Simulation summary

Within HISS, Pt₂Co₃Si₄ in P3m1 is found to have a V/N of 13.3 A^3/atom. PbCd₄S₅ in I4/mmm (fixed PbCd₄Se₅ cell) was studied in hybrid DFT (HSE06), where its calculated bandgap equals 0.00 eV. Ba3P2O2S6 in P-3m1 was studied in DFT (r2SCAN) (remark: doubtful), where its harmonic mean of the directional hole effective masses equals 0.805 mₑ. FrAg₂CuSe₂ in C2/m was studied in mBJ, where its conduction-band effective mass equals 0.54 mₑ. Within DFT-PBEsol, LaNi₇O₁₂ in Im3̄ is found to have a near-Fermi-level density of states (DOS, window half-width ≈ 0.4 eV) of 0.691 states/eV per atom, a spin polarisation near the Fermi level of -20.61 % and a largest local spin magnetic moment μ_spin of 0.454 μ_B. MnPt₄Co₅ in P4/m was studied in optB88-vdW, where its calculated bandgap equals 0.00 eV. SnPtS₄ in P4̄m2 (under uniaxial strain of +3% in the [001] direction, other dimensions fixed) was studied in r2SCANh, where its calculated Eg (direct) equals 2.387 eV. fcc Ar in Fm-3m (at 2 GPa) was studied in r2SCAN+rVV10 (remark: doubtful), where its harmonic mean of the directional hole effective masses equals 1.725 mₑ. Within GFN1-xTB (tight binding), ordered Ga₀.₅Al₀.₅As in P3m1 is found to have a V/N of 22.8 A^3/atom. C₁₂H₁₁Cl₃CoN₆ in P1̄ (0.5 GPa) was studied in DFT (LDA), where its total magnetic moment per atom equals 0.09 Bohr magnetons per atom. Within DFT-PBEsol, ZrTiCo2 in Fm-3m is found to have a K0 of 150 GPa. Within PET-MAD-S 1.6 (machine-learned potential), Sc6Zn5Al in Cmmm (remark: without LO-TO splitting) is found to have an ω_max(Γ) of 294 1/cm. Within DFT (LDA), Sr₅Ag in P4/mmm (under biaxial strain of +2% in the (100) plane, other dimensions fixed) is found to have a near-Fermi-level density of states (DOS, window half-width ≈ 0.2 eV) of 0.761 states/eV per atom and an average in-plane normal stress (+ tensile, − compressive) of 1.172 GPa. CoCr2SnO6 in R3 (on the lattice of MnCr2SnO6) was studied in PBEsol+DMFT, where its largest lasting magnetic moment of any d shell in the paramagnetic regime equals 2.940 μ_B and its largest instantaneous d-electron local moment equals 3.070 μ_B. Nb₂MoAl in Pm3̄m was studied in hybrid DFT (HSE06), where its calculated bandgap equals 0.00 eV. Within MACE-MPA-0 (machine-learned potential), ordered CoIr₂Ga₀.₅Al₀.₅ in P4/mmm is found to have a V/N of 13.4 A^3/atom. SrPbHgO₂Cl₂ in Cm was studied in hybrid DFT (HSE06), where its V/N equals 22.3 A^3/atom. Within vdW-DF2, MgZrNi₂ in P4₂/mmc (remark: doubtful: it includes the strain energy of another functional's geometry) is found to have a relative energy E_rel (reference: Fm3̄m ordering) of 59.52 meV atom⁻¹. Within hybrid DFT (HSE06), SmNiRuGe₂ in I4̄m2 (3 GPa) is found to have a V/N of 17.4 A^3/atom. Within PET-OMAD-S (machine-learned potential), SnSi₅CGe₅ in P3m1 is found to have a minimum optical phonon frequency ω_min at the Γ point (imaginary modes negative) of 39.79 1/cm. Within DFT (r2SCAN), Cs₂SrF₄ in I4/mmm is found to have a conduction-band effective mass of 0.48 mₑ. Experiment gives TaC (rock salt, Fm-3m) a bulk modulus of 283 GPa (single crystal, from measured single-crystal elastic constants). Within DFT (r2SCAN), WC-type tantalum(IV) carbide is found to have a K0 of 305 GPa. Within r2SCAN+D3(BJ), orthorhombic SiS2 in Ibam (+1% uniaxial strain along [001]) is found to have an energy difference ΔE with respect to the unstrained lattice of 0.940 meV atom⁻¹ and a stress along the uniaxial loading direction (positive for tension) of 1.332 GPa. Within DD-r2SCANH, C₁₀H₆Se₂ in P1̄ is found to have a calculated bandgap of 4.07 eV. Within HISS, MnFe5CoGe in P2/m (+3% biaxial strain in the (100) plane, other dimensions held) (remark: doubtful: the cells may be in different spin or electronic states, so their differences needn't come from the stated change) is found to have a near-Fermi-level density of states (DOS, window half-width ≈ 0.4 eV) of 0.288 states/eV per atom, a spin polarisation near the Fermi level of -36.85 % and a largest local spin magnetic moment μ_spin of 4.004 μ_B. Within hybrid DFT (HSE06), CsBiSSe in R3m (-1.6% biaxial strain in the (0001) plane) is found to have a strain perpendicular to the (0001) plane of 1.110 %. SnCo2SeS2 in C2/m was studied in r2SCAN-L (remark: doubtful: it includes the strain energy of another functional's geometry), where its heat of formation equals -0.37 eV atom⁻¹. rhombohedral graphite (carbon) in R3̄m (under uniaxial strain of -0.75% in the [112̄0] direction) was studied in rev-vdW-DF2, where its energy difference ΔE with respect to the unstrained lattice equals 1.630 meV atom⁻¹ and its stress along the uniaxial loading direction (positive for tension) equals -7.805 GPa. SiTe₃ in P4/mmm was studied in DFT-PBEsol (remark: doubtful), where its near-Fermi-level density of states (DOS, window half-width ≈ 0.2 eV) equals 0.483 states/eV per atom and its mean Fermi velocity ⟨vF⟩ equals 9.487 10⁵ m/s. HfTa₂VO₈ in C222 (9 GPa) was studied in hybrid DFT (HSE06), where its largest local spin magnetic moment μ_spin equals 2.465 μ_B. TiRuAl₂ in F4̄3m (+0.75% (111) biaxial strain) was studied in DFT-PBEsol, where its V/N equals 14.3 A^3/atom. Within DFT-PBEsol, PuGe in Pnma (+1.5% biaxial strain in the (100) plane, other dimensions held) is found to have a total magnetic moment per atom of 2.92 Bohr magnetons per atom.